Calculated properties

Task: estimate the r2SCAN meta-GGA result for Si: silicon with 3 C and 2 N added, structure 0bda83.
Answer: energy relative to the starting structure -5.71 eV